{"formula": "Ag₃NiO₆", "sg": "P2/m, #10", "xc": "DFT (r2SCAN)", "magnetic moment [μB/atom]": 0.21}
{"formula": "Fe₂Pd", "sg": "Fd3̄m, #227", "xc": "DFT (r2SCAN)", "magnetic moment [μB/atom]": 1.99}
{"formula": "Pt₆AlGe", "sg": "I4̄2m, #121", "xc": "DFT (r2SCAN)", "magnetic moment [μB/atom]": 0.00}
{"formula": "L-SbOF", "xc": "HSE06+D3", "magnetic moment [μB/atom]": 0.00}